Computed values

Formula, Symmetry, observed, Functional, Remark, Formation energy [eV per atom]
ordered Sn0.375Ge0.625, P3m1, -, DFT-PBE, -, 0.05
CdS, P63mc, CdS (ZnS type): formation enthalpy = -162 kJ/mol, PBE+D3, doubtful: it includes the strain energy of another functional's geometry, -0.75
TiTaO4, P-4m2, -, LAK, doubtful: it includes the strain energy of another functional's geometry, -3.09
NbSiCSn, R3m, -, rev-vdW-DF2, -, 0.35
Ga2AlPAs2, I-4m2, -, DFT-PBEsol, -, -0.37
Ta3VC2N2, P3m1, -, DFT-r2SCAN, doubtful: it includes the strain energy of another functional's geometry, -0.79
EuSb2Nb2O9, Cmc2_1, -, PBE+U, -, -2.67
Ba2InSbO6, P4/mmm, -, DFT-PBEsol, -, -2.17
Hg2Al3InSe8, C2, -, DFT-PBEsol, -, -0.61
Sr2TiGeO6, Fm-3m, -, DFT-PBE, -, -2.67
Cs2Zn3N2S, P6/mmm, -, MACE-MPA-0 (machine-learned potential), -, -0.10
Sn4S4Se3Te, Pm, -, DFT (LDA), doubtful: it includes the strain energy of another functional's geometry, -0.37